First-principles data

Compound  System  Method  Remark  Result
adsorbate-free Cu (111) facet  O atom (in Cl2MoO; bonded to Mo) of the adsorbed product of the step MoO2Cl2 → MoOCl2* + O*, adsorption density 1.14 nm⁻²  r2SCAN+rVV10  not fully relaxed in its magnetic state; the product may have lower forms  bond length O-Mo 1.66 Å; height above the adsorbate-free surface's top heavy atom 2.9 Å
hydroxylated wurtzite ZnO(10-10) with 3.0 on-top OH, 3.0 μ-OH and 3.0 H2O per square nanometre  surface O atom (bonded to Mo of the adsorbate; accepting an H bond from O; 2.0 Å above the adsorbate-free surface's top heavy atom) beside reacted MoF6 (turned into F6MoO (with O from the slab, on Zn)), adsorption density 0.75 nm⁻²  r2SCAN+rVV10  other products may be lower  bond length O-Mo (to the adsorbate) 1.68 Å; hydrogen-bond length from H to its acceptor (accepted from O) 1.86 Å
2×1-reconstructed Ge(100) slab with both atoms of every dimer singly H-terminated  O atom (in Cl2MoO2; bonded to Mo) of reacted MoO2Cl2 (inserted into a surface Ge-Ge bond), adsorption density 0.78 nm⁻²  r2SCAN+rVV10  other products may be lower  bond length O-Mo 1.67 Å; height above the adsorbate-free surface's top heavy atom 3.2 Å